| formula | space group | theory | average volume per atom [Å³/atom] |
|---|---|---|---|
| CaScBi | P4/nmm | r²SCAN | 28.8 |
| Cu₂MgGeSeS₃ | Cm | r²SCAN | 20.0 |